DFT results

formula  symmetry  theory  remark  energy of mixing from BiBr3 and SbBr3 in the C2/m structure [meV/atom]
BiSbBr<sub>6</sub>  No. 5  DFT (LDA)  doubtful: it includes the strain energy of another functional's geometry  0.297